Simulation summary

In2TiTa2Se6 (space group C2/m, monoclinic) / r2SCAN+rVV10 / plasma frequency ωp 2.12 eV / RMS Fermi velocity 3.70 ×10⁵ m/s / interconnect figure of merit ρλ 44.3 ×10⁻¹⁶ Ω m² / minimum plasma energy ħω_p 1.29 eV / largest principal plasma frequency 3.07 eV / product of bulk resistivity and mean free path (ρ0λ) along the optimal axis 24.4 ×10⁻¹⁶ Ω m²
PaHIBr (space group R3m, rhombohedral) / r2SCAN+rVV10 / plasma frequency ωp 0.30 eV / RMS Fermi velocity 1.29 ×10⁵ m/s / interconnect figure of merit ρλ 759 ×10⁻¹⁶ Ω m² / minimum plasma energy ħω_p 0.02 eV / largest principal plasma frequency 0.37 eV / product of bulk resistivity and mean free path (ρ0λ) along the optimal axis 507 ×10⁻¹⁶ Ω m²
Mg2HfRh5B2 (space group P4/mbm, tetragonal) / r2SCAN / plasma frequency ωp 3.38 eV / RMS Fermi velocity 5.02 ×10⁵ m/s / interconnect figure of merit ρλ 23.8 ×10⁻¹⁶ Ω m² / minimum plasma energy ħω_p 2.91 eV / largest principal plasma frequency 4.16 eV / product of bulk resistivity and mean free path (ρ0λ) along the optimal axis 16.0 ×10⁻¹⁶ Ω m²
TaNb6In (space group Pm-3, cubic) / r2SCAN / plasma frequency ωp 3.04 eV / RMS Fermi velocity 3.05 ×10⁵ m/s / interconnect figure of merit ρλ 17.3 ×10⁻¹⁶ Ω m²
Zr3Co8Ir (space group R3m, rhombohedral) / r2SCAN / plasma frequency ωp 2.15 eV / RMS Fermi velocity 1.93 ×10⁵ m/s / interconnect figure of merit ρλ 25.7 ×10⁻¹⁶ Ω m² / minimum plasma energy ħω_p 1.47 eV / largest principal plasma frequency 2.42 eV / product of bulk resistivity and mean free path (ρ0λ) along the optimal axis 22.8 ×10⁻¹⁶ Ω m²
Dy5Ni2Sb (space group I4/mcm, tetragonal) / r2SCAN / plasma frequency ωp 2.07 eV / RMS Fermi velocity 2.24 ×10⁵ m/s / interconnect figure of merit ρλ 28.2 ×10⁻¹⁶ Ω m² / minimum plasma energy ħω_p 2.03 eV / largest principal plasma frequency 2.15 eV / product of bulk resistivity and mean free path (ρ0λ) along the optimal axis 27.5 ×10⁻¹⁶ Ω m²
La3Sb2P (space group Fddd) / r2SCAN+rVV10 / plasma frequency ωp 1.01 eV / RMS Fermi velocity 3.89 ×10⁵ m/s / interconnect figure of merit ρλ 199 ×10⁻¹⁶ Ω m² / minimum plasma energy ħω_p 0.98 eV / largest principal plasma frequency 1.05 eV / product of bulk resistivity and mean free path (ρ0λ) along the optimal axis 188 ×10⁻¹⁶ Ω m²
Sc5AsTe5 (space group C2/m, monoclinic) / r2SCAN+rVV10 / plasma frequency ωp 3.00 eV / RMS Fermi velocity 4.67 ×10⁵ m/s / interconnect figure of merit ρλ 26.6 ×10⁻¹⁶ Ω m² / minimum plasma energy ħω_p 2.60 eV / largest principal plasma frequency 3.34 eV / product of bulk resistivity and mean free path (ρ0λ) along the optimal axis 23.3 ×10⁻¹⁶ Ω m²
Ni5Ga2Sb (space group I4/mmm, tetragonal) / r2SCAN / plasma frequency ωp 3.93 eV / RMS Fermi velocity 4.00 ×10⁵ m/s / interconnect figure of merit ρλ 13.8 ×10⁻¹⁶ Ω m² / minimum plasma energy ħω_p 3.32 eV / largest principal plasma frequency 4.20 eV / product of bulk resistivity and mean free path (ρ0λ) along the optimal axis 12.1 ×10⁻¹⁶ Ω m²
Ta3Au2 (space group I4/mmm, tetragonal) / r2SCAN / plasma frequency ωp 4.13 eV / RMS Fermi velocity 4.23 ×10⁵ m/s / interconnect figure of merit ρλ 13.0 ×10⁻¹⁶ Ω m² / minimum plasma energy ħω_p 3.14 eV / largest principal plasma frequency 4.55 eV / product of bulk resistivity and mean free path (ρ0λ) along the optimal axis 10.9 ×10⁻¹⁶ Ω m²
HfTi2AlC (space group P4/mmm, tetragonal) / r2SCAN / plasma frequency ωp 3.40 eV / RMS Fermi velocity 3.17 ×10⁵ m/s / interconnect figure of merit ρλ 14.1 ×10⁻¹⁶ Ω m² / minimum plasma energy ħω_p 3.26 eV / largest principal plasma frequency 3.66 eV / product of bulk resistivity and mean free path (ρ0λ) along the optimal axis 12.4 ×10⁻¹⁶ Ω m²
Fe5Co6Al (space group Immm, orthorhombic) / r2SCAN / plasma frequency ωp 5.93 eV / RMS Fermi velocity 9.04 ×10⁵ m/s / interconnect figure of merit ρλ 13.7 ×10⁻¹⁶ Ω m² / minimum plasma energy ħω_p 5.79 eV / largest principal plasma frequency 6.08 eV / product of bulk resistivity and mean free path (ρ0λ) along the optimal axis 13.0 ×10⁻¹⁶ Ω m²
Pd2CuAu (space group R-3m, rhombohedral) / r2SCAN / plasma frequency ωp 6.14 eV / RMS Fermi velocity 6.32 ×10⁵ m/s / interconnect figure of merit ρλ 9.22 ×10⁻¹⁶ Ω m² / minimum plasma energy ħω_p 5.68 eV / largest principal plasma frequency 6.35 eV / product of bulk resistivity and mean free path (ρ0λ) along the optimal axis 7.85 ×10⁻¹⁶ Ω m²
LaMgPd4Sb2 (space group R-3m, rhombohedral) / r2SCAN / plasma frequency ωp 4.05 eV / RMS Fermi velocity 5.84 ×10⁵ m/s / interconnect figure of merit ρλ 18.7 ×10⁻¹⁶ Ω m² / minimum plasma energy ħω_p 1.99 eV / largest principal plasma frequency 4.76 eV / product of bulk resistivity and mean free path (ρ0λ) along the optimal axis 14.1 ×10⁻¹⁶ Ω m²
Rh4SiSb3 (space group Pm) / r2SCAN / plasma frequency ωp 3.18 eV / RMS Fermi velocity 4.46 ×10⁵ m/s / interconnect figure of merit ρλ 24.5 ×10⁻¹⁶ Ω m² / minimum plasma energy ħω_p 2.71 eV / largest principal plasma frequency 3.80 eV / product of bulk resistivity and mean free path (ρ0λ) along the optimal axis 18.8 ×10⁻¹⁶ Ω m²
Hf6CoBi2 (space group P-62m, hexagonal) / r2SCAN / plasma frequency ωp 3.28 eV / RMS Fermi velocity 3.99 ×10⁵ m/s / interconnect figure of merit ρλ 18.3 ×10⁻¹⁶ Ω m² / minimum plasma energy ħω_p 1.71 eV / largest principal plasma frequency 5.15 eV / product of bulk resistivity and mean free path (ρ0λ) along the optimal axis 7.52 ×10⁻¹⁶ Ω m²